Simulation summary

r2SCAN+rVV10 predicts that the reaction GeH4(g) + H* → GeH3* + H2(g) (exchange with a surface group; the two bonds swap partners) at a surface Si atom on H-terminated Si(001)-(2×1) under −3.0% in-plane strain (2.22 nm² simulation cell) has a Ge–Si distance for the bond formed in the reaction, in the product of 2.38 Å.

r2SCAN+rVV10 gives the reaction Ge2H6(g) → GeH3* + GeH3* (dissociative adsorption) at the two atoms of one dimer (bare Si and bare Si) on Si(001)-(2×1):H with one P atom immediately below the reaction site, which is itself not part of the H coverage (2.36 nm² simulation cell) a d(Ge–Si) in the product (shorter of the two new bonds) of 2.37 Å and a longer of the two new Ge-Si bond distances in the product of 2.38 Å.